Computed values

| Formula | Case | Theory | Remark | Result |
|---|---|---|---|---|
| fourth intermediate in the aqueous cleavage of the Si-N bond of Si(NH2)2(OH)-NHSiH3 (a cluster model of silicon nitride) by acid hydrolysis with H3O⁺ | 4 further explicit waters, etchant at 1 mol/L, associative path; at this point: adduct | B3LYP-D4/C-PCM | - | r(Si–N_leaving) 1.811 Å |
| reactant complex of the gas-phase ligand exchange W((CH3)3CN)2(N(CH3)2)2 + SiH2Cl2 → W((CH3)3CN)2(N(CH3)2)Cl + SiH2ClN(CH3)2 | spin multiplicity 1 | ωB97X-D3(BJ) | - | d(Si–N) for the bond formed by the reaction 2.02 Å; Si-N Mayer bond order (bond formed by the reaction) 0.60 |
| the sixth transition state in the aqueous cleavage of the Si-N bond of Si(NH2)2(OH)-NHSiH3 (a cluster model of silicon nitride) by water | 6 further explicit waters, in pure water, associative path; at this point: Si-N breaks | B3LYP-D4/C-PCM | - | r(Si–N_leaving) 2.390 Å; imaginary frequency (absolute value) 155 cm^-1 |
| third transition state in the aqueous cleavage of the Si-N bond of Si(NH2)(OH)2-N(SiH3)2 (a cluster model of silicon nitride) by F⁻ with NH4⁺ | 3 further explicit waters, etchant at 1 mol/L, its parts already together, associative path; at this point: H transfer | B3LYP-D4/C-PCM | - | r(Si–N_leaving) 1.945 Å; imaginary frequency (absolute value) 1138 cm^-1 |
| first transition state for breaking the Si-N bond between SiF3 and NHSi(OH)3 in a SiN cluster model by F⁻ in aqueous solution | 3 further explicit waters, etchant at 1 mol/L, associative path; at this point: Si-F forms | B3LYP-D4/C-PCM | - | r(Si–N_leaving) 1.676 Å; imaginary frequency (absolute value) 85 cm^-1; interatomic distance r(Si-F) for the developing bond 2.612 Å; bond angle between the attacking and departing groups 84 degrees |
| prereactive complex for MoO2Br2(g) + Si(NH2)(OSiH3)3(g) → MoO(OSi(OSiH3)3)(NH2)Br2(g) | singlet; second reactant: a molecular model of an amino group on oxide; surface modeled: silicon oxynitride | ωB97X-D3(BJ) | - | Si–N distance (bond broken in the reaction) 1.76 Å; Mayer bond order of the Si–N bond broken in the reaction 1.06; d(Mo–N) for the bond formed by the reaction 2.36 Å; Mo-N Mayer bond order (bond formed by the reaction) 0.40; d(Si–O) for the bond formed by the reaction 4.10 Å; Si-O Mayer bond order (bond formed by the reaction) 0.00 |
| second intermediate in the aqueous cleavage of the Si-N bond of Si(OH)3-NHSi(NH2)3 (a cluster model of silicon nitride) by F⁻ | 3 further explicit waters, etchant at 1 mol/L, associative path; at this point: adduct | B3LYP-D4/C-PCM | - | r(Si–N_leaving) 2.069 Å; new Si–F bond length 1.742 Å; entering group–reaction centre–leaving group bond angle 171 degrees |
| second transition state in the aqueous cleavage of the Si-N bond of SiF2-NH in the ring SiF2NH(SiH2NH)2 (a cluster model of silicon nitride) by water (helped by H3PO4) | 3 further explicit waters, etchant at 1 mol/L, associative path; at this point: H transfer | B3LYP-D4/C-PCM | - | r(Si–N_leaving) 1.732 Å; imaginary frequency (absolute value) 898 cm^-1 |
| third transition state in the aqueous cleavage of the Si-N bond of Si(OH)2F-NHSiH3 (a cluster model of silicon nitride) by HO2⁻ (keeping its O-O bond) | 3 further explicit waters, etchant at 1 mol/L, associative path; at this point: Si-N breaks | B3LYP-D4/C-PCM | - | r(Si–N_leaving) 2.431 Å; imaginary frequency (absolute value) 165 cm^-1 |
| second TS of NH3-promoted hydrolytic Si–N bond scission in aqueous Si(NHSiH3)2(NH2)-NHSiH3 (a molecular model of silicon nitride) | 3 further explicit waters, etchant at 1 mol/L, associative path; at this point: H transfer | B3LYP-D4/C-PCM | - | r(Si–N_leaving) 1.785 Å; imaginary frequency (absolute value) 930 cm^-1 |
| homogeneous gas-phase protolytic reaction between Si(OCH3)4 and N2H4 producing Si(NHNH2)(OCH3)3 and CH3OH | - | ωB97X-D3(BJ) | - | newly formed Si–N bond distance in product 1 1.70 Å; Mayer bond order of the new Si-N bond in the first product 1.29; charge on Si in the first product from Hirshfeld population analysis 0.52 e; interatomic distance R(H-O) of the newly created bond in the second product 0.96 Å; H–O Mayer bond order in the second product (new bond) 0.98 |
| third transition state in the aqueous cleavage of the Si-N bond of Si(SiH3)2(NH2)-NHSiH3 (a cluster model of silicon-rich nitride) by OH⁻ | 3 further explicit waters, etchant at 1 mol/L, associative path; at this point: Si-O forms | B3LYP-D4/C-PCM | - | r(Si–N_leaving) 1.769 Å; imaginary frequency (absolute value) 93 cm^-1; interatomic distance r(Si-O) for the developing bond 2.707 Å; bond angle between the attacking and departing groups 175 degrees |
| third transition state in the aqueous cleavage of the Si-N bond of Si(OH)3-NHSi(NH2)3 (a cluster model of silicon nitride) by HF with H3O⁺ | 3 further explicit waters, etchant at 1 mol/L, its parts already together, associative path; at this point: Si-N breaks | B3LYP-D4/C-PCM | - | r(Si–N_leaving) 2.330 Å; imaginary frequency (absolute value) 136 cm^-1 |
| fourth transition state in the aqueous cleavage of the Si-N bond of Si(NH2)2(OH)-N(SiH3)2 (a cluster model of silicon nitride) by HF with H3PO4 | 3 further explicit waters, etchant at 1 mol/L, its parts already together, associative path; at this point: Si-O breaks | B3LYP-D4/C-PCM | - | r(Si–N_leaving) 1.731 Å; imaginary frequency (absolute value) 40 cm^-1 |
| fourth transition state in the aqueous cleavage of the Si-N bond of SiF3-N(SiH3)2 (a cluster model of silicon nitride) by water | 2 further explicit waters, in pure water, associative path; at this point: 2 H transfers | B3LYP-D4/C-PCM | - | r(Si–N_leaving) 1.816 Å; imaginary frequency (absolute value) 1006 cm^-1 |
| second transition state in the aqueous cleavage of the Si-N bond of Si(NHSiH3)(NH2)2-NH2 (a cluster model of silicon nitride) by F⁻ with NH4⁺ | 3 further explicit waters, etchant at 1 mol/L, its parts already together, associative path; at this point: Si-N breaks | B3LYP-D4/C-PCM | - | r(Si–N_leaving) 2.714 Å; imaginary frequency (absolute value) 54 cm^-1 |
| 2nd intermediate of water, aided by NH3, cleaving the Si–N bond of Si(CH2SiH3)(OH)2–NHSiH3 (cluster model, SiCN) in aqueous solution | 3 further explicit waters, etchant at 1 mol/L, associative path; at this point: adduct | B3LYP-D4/C-PCM | - | r(Si–N_leaving) 2.171 Å |
| TS2 for cleavage of the Si–N bond of Si(OH)3–NH2 (silicon nitride cluster model) by aqueous HF | no further explicit waters, etchant at 1 mol/L, associative path; at this point: Si-N breaks | B3LYP-D4/C-PCM | - | r(Si–N_leaving) 2.780 Å; imaginary frequency (absolute value) 151 cm^-1 |
| first saddle point on the pathway for aqueous-phase Si–N cleavage by HF in a Si(NH2)2(OH)–NHSiH3 cluster representing silicon nitride | 2 further explicit waters, etchant at 1 mol/L, associative path; at this point: Si-O forms | B3LYP-D4/C-PCM | - | r(Si–N_leaving) 1.718 Å; imaginary frequency (absolute value) 103 cm^-1; interatomic distance r(Si-O) for the developing bond 2.271 Å; bond angle between the attacking and departing groups 89 degrees |
| third intermediate in the aqueous cleavage of the Si-N bond of Si(NH2)F2-N(SiH3)2 (a cluster model of silicon nitride) by HF with H3PO4 | 3 further explicit waters, etchant at 1 mol/L, its parts already together, associative path; at this point: adduct | B3LYP-D4/C-PCM | - | r(Si–N_leaving) 1.973 Å; new Si–O bond length 1.740 Å; entering group–reaction centre–leaving group bond angle 92 degrees |
| third intermediate in breaking the Si-N bond of the silicon nitride model cluster SiF3-NHSi(OH)3 with H3PO4 in water | 3 further explicit waters, etchant at 1 mol/L, associative path; at this point: adduct | B3LYP-D4/C-PCM | - | r(Si–N_leaving) 1.944 Å |
| transition state of the gas-phase ligand exchange Ni(Me-amd)2 + SiH2Cl2 → Ni(Me-amd)Cl + SiH2ClN(C(CH3)(NCH3))(CH3) | singlet path; Me-amd: N,N'-dimethylacetamidinate | ωB97X-D3(BJ) | spin-contaminated | Si···N separation in the nascent bond 1.78 Å; Mayer bond order between the bond-forming Si and N atoms 0.87 |
| the third transition state in the aqueous cleavage of the Si-N bond of SiF3-NHCH3 (a cluster model of SiCN) by OH⁻ | 3 further explicit waters, etchant at 1 mol/L, associative path; at this point: 3 H transfers | B3LYP-D4/C-PCM | - | r(Si–N_leaving) 1.853 Å; imaginary frequency (absolute value) 893 cm^-1 |
| first transition state in the aqueous cleavage of the Si-N bond of Si(NH2)2(OH)-N(SiH3)2 (a cluster model of silicon nitride) by F⁻ with NH4⁺ | 3 further explicit waters, etchant at 1 mol/L, its parts already together, associative path; at this point: Si-F forms | B3LYP-D4/C-PCM | - | r(Si–N_leaving) 1.714 Å; imaginary frequency (absolute value) 91 cm^-1; interatomic distance r(Si-F) for the developing bond 2.415 Å; bond angle between the attacking and departing groups 79 degrees |
| transition state no. 3 for nucleophilic F⁻ cleavage of the Si-N bond in the silicon nitride cluster model SiF3-N(SiH3)2, in water | 1 further explicit water, etchant at 1 mol/L, associative path; at this point: H transfer | B3LYP-D4/C-PCM | - | r(Si–N_leaving) 1.963 Å; imaginary frequency (absolute value) 1369 cm^-1 |
| second intermediate in the aqueous cleavage of the Si-N bond of Si(NH2)2(OH)-N(SiH3)2 (a cluster model of silicon nitride) by HF with HCl | 3 further explicit waters, etchant at 1 mol/L, its parts already together, associative path; at this point: adduct | B3LYP-D4/C-PCM | - | r(Si–N_leaving) 1.741 Å; new Si–F bond length 1.647 Å; entering group–reaction centre–leaving group bond angle 113 degrees |
| sixth transition state in the aqueous cleavage of the Si-N bond of Si(NHSiH3)(NH2)2-NHSiH3 (a cluster model of silicon nitride) by HF2⁻ with NH4⁺ | 3 further explicit waters, etchant at 1 mol/L, its parts already together, associative path; at this point: Si-N breaks | B3LYP-D4/C-PCM | - | r(Si–N_leaving) 2.458 Å; imaginary frequency (absolute value) 102 cm^-1 |
| first saddle point on the pathway for aqueous-phase Si–N cleavage by HF in a Si(OH)3–NH2 cluster representing silicon nitride | 2 further explicit waters, etchant at 1 mol/L, associative path; at this point: Si-F forms | B3LYP-D4/C-PCM | - | r(Si–N_leaving) 1.846 Å; imaginary frequency (absolute value) 106 cm^-1; interatomic distance r(Si-F) for the developing bond 2.569 Å; bond angle between the attacking and departing groups 171 degrees |
| second transition state of the Si-N bond-breaking wet-etch reaction of Si(NH2)3-NH2 (SiN_x cluster model) with aqueous HF2⁻ | 1 further explicit water, etchant at 1 mol/L, associative path; at this point: Si-N breaks | B3LYP-D4/C-PCM | - | r(Si–N_leaving) 2.695 Å; imaginary frequency (absolute value) 106 cm^-1 |
| second transition state in the aqueous cleavage of the Si-N bond of Si(OH)2F-NHSiH3 (a cluster model of silicon nitride) by two HF | 3 further explicit waters, etchant at 1 mol/L, its parts already together, associative path; at this point: Si-N breaks | B3LYP-D4/C-PCM | - | r(Si–N_leaving) 2.366 Å; imaginary frequency (absolute value) 154 cm^-1 |
| intermediate of the gas-phase protolysis Si(CH3)3(N(CH3)2) + HBr → SiBr(CH3)3 + HN(CH3)2 | spin multiplicity 1, reacting bonds limited to the existing Si-N and the new H-N | ωB97X-D3(BJ) | - | Si–N distance (bond broken in the reaction) 1.84 Å; Mayer bond order of the Si–N bond broken in the reaction 0.81; H–Br distance (bond broken in the reaction) 1.93 Å; Mayer bond order of the H–Br bond broken in the reaction 0.52; d(Si–Br) for the bond formed by the reaction 3.84 Å; Si-Br Mayer bond order (bond formed by the reaction) 0.04 |
| the third intermediate in the aqueous cleavage of the Si-N bond of Si(NH2)3-NH2 (a cluster model of silicon nitride) by F⁻ | 3 further explicit waters, etchant at 1 mol/L, associative path; at this point: adduct | B3LYP-D4/C-PCM | - | r(Si–N_leaving) 2.001 Å; new Si–F bond length 1.732 Å; entering group–reaction centre–leaving group bond angle 179 degrees |